Simulation summary

| crystal | symmetry | functional | net magnetic moment [μB/atom] |
|---|---|---|---|
| RbPO$_{3}$ | P2$_{1}$/c, No. 14 | r²SCAN+rVV10 | 0.00 |